[PBE0-D3(BJ)] gas-phase reaction InMe(OMe)2 → In(OMe)2 + Me: In-C distance to the leaving ligand in the reactant = 2.123 Å, total Wiberg-Mayer bond order to the leaving ligand = 0.91, relaxed force constant of the bond that breaks = 208 N/m, Bader charge on the leaving ligand in the reactant = -0.29 e, electronic dissociation energy to unrelaxed fragments = 307 kJ/mol
[PBE0-D3(BJ)] gas-phase reaction InBr3(C2H4) → InBr3 + C2H4: In-C distance to the leaving ligand in the reactant = 2.758 Å, total Wiberg-Mayer bond order to the leaving ligand = 0.27, Bader charge on the leaving ligand in the reactant = 0.11 e, electronic dissociation energy to unrelaxed fragments = 66 kJ/mol
[PBE0-D3(BJ)] gas-phase reaction InMe2Et → InMe2 + Et: In-C distance to the leaving ligand in the reactant = 2.176 Å, total Wiberg-Mayer bond order to the leaving ligand = 0.83, relaxed force constant of the bond that breaks = 177 N/m, Bader charge on the leaving ligand in the reactant = -0.39 e, electronic dissociation energy to unrelaxed fragments = 279 kJ/mol
[PBE0-D3(BJ)] gas-phase reaction InCl2(dmp) → InCl2 + dmp, dmp: 3-dimethylaminopropyl: In-C distance to the leaving ligand in the reactant = 2.157 Å, In-N distance to the leaving ligand in the reactant = 2.352 Å, total Wiberg-Mayer bond order to the leaving ligand = 1.15, Bader charge on the leaving ligand in the reactant = -0.20 e, electronic dissociation energy to unrelaxed fragments = 384 kJ/mol